Simulation summary

- WSi₂, step edge parallel to [11̄1] between (110) terraces, C11b structure, unreconstructed, one layer high, from the vicinal (4 3 -1) surface with terraces 13.7 Å wide, second lowest-energy edge termination in PBEsol at midway chemical potentials, whose least coordinated atom is Si with 5 neighbours, with 1 more Si atom per period than the crystal and its terraces would have, for the Si atom with 9 neighbours within 3.13 Å: PBEsol displacement Δz from the ideal bulk site along the outward normal of the vicinal surface 0.20 angstrom, mean bond-length relaxation (d − d_bulk)/d_bulk 1.8 %
- hexagonal Ti [#194], A-B-A-B sequence of close-packed steps on the (0001)-oriented surface, unreconstructed, one layer high, from the vicinal (01-14) surface with terraces 5.0 Å wide, with two sorts of step in turn, for the Ti atom with 10 neighbours within 3.41 Å: PBEsol displacement Δz from the ideal bulk site along the outward normal of the vicinal surface -0.02 angstrom, mean bond-length relaxation (d − d_bulk)/d_bulk -0.5 %, centre of the occupied d band (εd − EF) -1.16 eV
- rhombohedral LiNbO₃ (101̄0) [#161], LiNbO3-type structure, 13.3 Å slab, relaxed in the 1×1 cell, cut between atomic planes 1.13 Å apart, with O outermost on both sides, on one of the slab's two faces, for the O atom 1.07 Å below the outermost atom: r²SCAN (remark: a lower magnetic state may have been missed; a lower structure may be missing; may depend on the slab's thickness) z − z_bulk (z along the outward surface normal) 0.15 angstrom, in-plane displacement from the bulk position 0.63 angstrom, Bader charge -1.22 e, nearest O–Nb separation 1.929 angstrom
- cubic BaZrO₃ (100) [#221], cubic perovskite structure, 16.8 Å slab, relaxed in the 1×1 cell, cut between atomic planes 2.10 Å apart, with Zr and O outermost on one side and Ba and O on the other, on the side cut with Zr and O outermost, for the O atom 2.01 Å below the outermost atom: r²SCAN (remark: may depend on the slab's thickness) z − z_bulk (z along the outward surface normal) 0.01 angstrom, in-plane displacement from the bulk position 0.00 angstrom, Bader charge -1.35 e, nearest O–Zr separation 1.979 angstrom